SevenNet-l3i5 (machine-learned potential) predicts that Na3LiB4O8 (P1) (remark: doubtful: the cell and its end members may not have kept one structure) has an energy of mixing from LiBO2 and NaBO2 in the P21/c structure of 14.25 meV/atom.